DFT results

## OH-terminated amorphous SiO2 (4.1 OH nm⁻²), RuO4 adsorbed on a full inhibitor layer of butanoic acid (bound by nPrCOOH + OH* → C4H7O2* + H2O; 3.4 per nm²), less one molecule per cell,, surface cell area 1.45 nm²
rev-vdW-DF2//r²SCAN+rVV10 results
remark: not checked against measurements; one patch of a glass that a learned potential made; the slab has a lower form
molecular adsorption energy (negative if bound): -0.38 eV

## clean Ru(0001) surface, H2O adsorbed on a full inhibitor layer of 3-hexyne (bound by hexyne → C6H9* + ½ H2; 3.2 per nm²), surface cell area 1.57 nm²
rev-vdW-DF2//r²SCAN+rVV10 results
remark: r2SCAN+rVV10 missed its lab check on layers' densities and losses
molecular adsorption energy (negative if bound): -0.22 eV

## OH-terminated amorphous HfO2 (6.7 OH nm⁻²), H2O adsorbed on a full inhibitor layer of trichloro(propyl)silane (bound by Si(nPr)Cl3 + H* → SiC3H7Cl2* + HCl; 2.5 per nm²), surface cell area 1.19 nm²
ωB97M-V//r²SCAN+rVV10 results
remark: r2SCAN+rVV10 missed its lab check on layers' densities and losses; one patch of a glass that a learned potential made
molecular adsorption energy (negative if bound): -0.80 eV

## amorphous Si3N4 with 4.3 NH2 and 4.3 NH per 100 Å² of surface, tetrakis(dimethylamido)hafnium adsorbed on a full inhibitor layer of acetic acid (bound by AcOH + NH2* → C2H3O2* + NH3; 4.3 per nm²), surface cell area 1.16 nm²
ωB97M-V//r²SCAN+rVV10 results
remark: not checked against measurements; one patch of a glass that a learned potential made; the slab has a lower form
molecular adsorption energy (negative if bound): -0.98 eV